{"compound": "Sr4BiSe2I", "space_group": "I4/mmm", "method": "HSEsol", "energy of formation [eV/atom]": -1.8}